crystal, system, method, remark, isotropic ⁷⁵As hyperfine coupling a [MHz], axial ⁷⁵As hyperfine coupling b (A∥ = a + 2b) [MHz]
zinc blende GaAs, "C substituting for As neighboring an As monovacancy, charge -1, spin 1/2, about C1 symmetry, nucleus: As with 4 Ga at 2.44 to 2.49 Å, 2.49 Å from the atom with the most spin", HSE06, this charge is never the stable one; the isotropic part lacks core polarization; in a test radical the isotropic part was over 25% off the all-electron value, 121, 16.0